DFT results

crystal; space group; case; theory; remark; segregation energy at a site with 8 aluminum and 4 scandium neighbours, 0.0 Å from the fault centre [eV]; segregation energy at a site with 8 aluminum and 4 scandium neighbours, 2.3 Å from the fault centre [eV]
cubic ScAl₃; Pm3̄m; Sc substituting for Al at the (111) coherent twin boundary, mirror twin, relative to the corresponding bulk site; PBEsol on rescaled r2SCAN geometries (VASP); not checked against measurements; 0.020; -0.075